Crystal; System; Functional; Remark; M_tot per dopant [μ_B]; Spin magnetic moment at the V site [μ_B]; Local magnetic moment on the neighbors of V [μ_B]
heavily vanadium-doped SiGe (F-43m, 1.5×10²¹ dopant atoms/cm³ on 6.25% of the germanium sites); atomically ordered alloy, neutral dopants on a regular lattice, r2SCAN cell of the dopant-free crystal, SOC off; TASK on r2SCAN geometries; not checked against measurements; 2.75; 2.40; -0.15